First-principles data

Formula, Symmetry, System, Theory, Remark, Result
Sr2CaAu, Cmcm, -, DFT (r2SCAN), -, field gradient Vzz (Au) -11.6 ×10²¹ V/m²; field gradient's asymmetry (Au) 0.99; quadrupole coupling size (Au) 153 MHz; highest NQR line (Au) 88.3 MHz
Pt2Li5Si, P-4m2, -, DFT (r2SCAN), -, field gradient Vzz (Pt) 17.1 ×10²¹ V/m²; field gradient's asymmetry (Pt) 0.93
NiMg5, C2/m, -, DFT (r2SCAN), -, mean Bader charge (Ni) -4.72 e
NaBiHgF6, P3, -, DFT (r2SCAN), -, field gradient Vzz (Hg) 0.99 ×10²¹ V/m²; field gradient's asymmetry (Hg) 0.00; quadrupole coupling size (Hg) 9.23 MHz; highest NQR line (Hg) 4.61 MHz
AlInP2(001) (P-4m2) [zincblende (100)]/YN(100) (Fm-3m) junction, -, -, r2SCAN+rVV10, -, work of separation 1.71 J/m²; shortest distance across 1.88 Å; interface dipole 1.70 eV
SrNb2O4, Pbcm, -, r2SCAN + spin-orbit coupling, -, undoped carriers of each sign (600 K) 2.8e+14 per cm³
Zr8Sc2O19, P-4m2, electron carriers, r2SCAN + spin-orbit coupling, -, highest power factor over relaxation time (300 K) 2.3 ×10¹⁰ W/(m K² s); highest power factor over relaxation time (600 K) 4.5 ×10¹⁰ W/(m K² s); highest power factor over relaxation time (900 K) 6.6 ×10¹⁰ W/(m K² s)
a-Fe71Ta8B21, -, -, DFT (r2SCAN), a learned potential made the glass; the density missed its lab check, Young's modulus 174.893 GPa; mean coordination by solid-angle shells 12.175; mean bond length by solid-angle shells 2.503 Å
Ba3Sr3Sb2N2, P63/mmc, "N vacancy, in the growth that favours it most", r2SCAN+rVV10 with HSE06 band edges, further charges may be stable, formation energy with Fermi level in mid gap -0.39 eV
CsAg2IrCl8, P-1, -, r2SCAN+rVV10, -, field gradient Vzz (Ir) 12.3 ×10²¹ V/m²; field gradient's asymmetry (Ir) 0.56; quadrupole coupling size (Ir) 243 MHz; highest NQR line (Ir) 128 MHz
beta-Li3PO4, Pmn21, -, DFT (r2SCAN), -, rms displacement along one axis at 298 K (Li) 0.103 Å; rms displacement along one axis at 298 K (P) 0.068 Å; rms displacement along one axis at 298 K (O) 0.086 Å
ZnCuAgSiTe4, I-4, substitutional fluorine impurity at the tellurium site (F_{Te}), hybrid DFT (HSE06), further charges may be stable, transition level above valence band (+1/-1) 0.92 eV; transition level below conduction band (+1/-1) 0.06 eV
IrCoFe, I4mm, -, r2SCAN + spin-orbit coupling, -, "orbital moments (spins along c, Fe) 0.072 μB; orbital moments (spins along c, Co) 0.043 μB; orbital moments (spins along c, Ir) 0.124 μB; orbital moments (spins along a, Fe) 0.080 μB; orbital moments (spins along a, Co) 0.060 μB; orbital moments (spins along a, Ir) 0.137 μB"
Ra2AmTaO6, R-3, -, r2SCAN shifted to the HSE06 gap, -, onset of direct absorption at 1 per μm 3.20 eV; calculated onset above band gap 0.27 eV; onset of direct absorption at 10 per μm 3.24 eV; direct absorption at 589 nm 0.00 per μm; efficiency of an ideal solar cell 0.5 μm thick by direct absorption 1.5 %
HgZn3Se4, Pmn21, "interstitial Zn, in the growth that favours it most", r2SCAN+rVV10 with HSE06 band edges, further charges may be stable, formation energy with Fermi level at valence band top (charge +2) 0.52 eV; formation energy with Fermi level at valence band top (charge +1) 1.43 eV; formation energy with Fermi level at valence band top (charge 0) 2.37 eV
RhY6Te5, C2/m, -, r2SCAN+rVV10, -, elastic constant (C15) -9.3 GPa; elastic constant (C35) 1.7 GPa
IrNb2Ti, Ama2, -, DFT (r2SCAN), -, field gradient Vzz (Ir) 3.39 ×10²¹ V/m²; field gradient's asymmetry (Ir) 0.04; quadrupole coupling size (Ir) 66.8 MHz; highest NQR line (Ir) 33.4 MHz
"P-4m2 Ga2AsP(001) [zincblende (100)] on I-42d ZnSnP2(100), fit 4", -, -, r2SCAN+rVV10, not checked against measurements, valence offset (film less substrate) 0.05 eV; conduction offset (film less substrate) 0.15 eV
GaInZnTe2Se2, P1, -, r2SCAN+rVV10, -, "rms displacement at 298 K (Ga, a) 0.122 Å; rms displacement at 298 K (Ga, b) 0.122 Å; rms displacement at 298 K (Ga, c) 0.109 Å; rms displacement at 298 K (Te, a) 0.115 Å; rms displacement at 298 K (Te, b) 0.110 Å; rms displacement at 298 K (Te, c) 0.111 Å"
Pu3LaCs2O12, C2/m, -, DFT (r2SCAN), -, calculated band gap 1.0 eV
Y2PtIn3, Pmm2, -, DFT (r2SCAN), -, field gradient Vzz (Pt) 34.1 ×10²¹ V/m²; field gradient's asymmetry (Pt) 0.29
CuCrO2(1-102) (R-3m)/PbBrF(001) (P4/nmm), -, -, r2SCAN+rVV10 with HSE06 band edges, -, conduction offset (film less substrate) 2.23 eV
Ga2Ir2Sc, P4/mbm, -, DFT (r2SCAN), -, field gradient Vzz (Ir) -18.4 ×10²¹ V/m²; field gradient's asymmetry (Ir) 0.24
CaIrGeSi2, I4mm, -, DFT (r2SCAN), -, field gradient Vzz (Ir) -4.91 ×10²¹ V/m²; field gradient's asymmetry (Ir) 0.00
InHgRbI4, C2/m, -, r2SCAN+rVV10, -, field gradient Vzz (Hg) -4.07 ×10²¹ V/m²; field gradient's asymmetry (Hg) 0.08
ZrPO4F, C2/c, -, DFT (r2SCAN), -, rms displacement along one axis at 0 K (Zr) 0.036 Å; rms displacement along one axis at 0 K (P) 0.041 Å; rms displacement along one axis at 0 K (O) 0.062 Å; rms displacement along one axis at 0 K (F) 0.064 Å
GeSi2O6, C2/c, at 600 K, DFT (r2SCAN), -, four phonon percent of heat carrying phonons scattering 11; tunnelling percent of conductivity 20
Au2Mg, Cmcm, Au-197 Moessbauer spectrometry, DFT (r2SCAN), -, quadrupole splitting (Au) -1.10 mm/s; field gradient Vzz (Au) -10.4 ×10²¹ V/m²; field gradient's asymmetry (Au) 0.07
AlSr2, C2/m, -, DFT (r2SCAN), -, calculated band gap 0.0 eV
ZnInGaO4 (indium gallium zinc oxide), R3m, "substitutional arsenic impurity at the zinc site (As_{Zn}), in the growth that favours it most", r2SCAN with HSE06 band edges, -, formation energy with Fermi level in mid gap -1.38 eV
Ba2NH, R-3m, C on N's site, r2SCAN with HSE06 band edges, -, unpaired electrons (charge +3) 2
IrBi2LiO6, P2_1/c, Ir-193 Moessbauer spectrometry, DFT (r2SCAN), -, quadrupole splitting (Ir) 0.66 mm/s; field gradient Vzz (Ir) 3.95 ×10²¹ V/m²; field gradient's asymmetry (Ir) 0.72